Computed values

DFT (PBEsol) run on NiRh2S4 [I4_1/amd], substitutional As impurity at the S site, 1/16 substitution finished: energy of substitution = 0.62 eV
DFT-LDA run on GaAl2P2Sb [I-4m2], (100) surface, 4.0 Å thin film finished: electron affinity χ = 3.86 eV
HISS+SOC run on ZnGaBi [F-43m], (110) surface, 13.9 Å thin film (remark: doubtful) finished: work function Φ = 4.02 eV
DFT (PBEsol) run on ZrV3C4 [R-3m], neutral C vacancy (next to 3 V and 3 Zr), 32-atom host supercell finished: DOS within ~0.4 eV of E_F = 0.489 states/eV per atom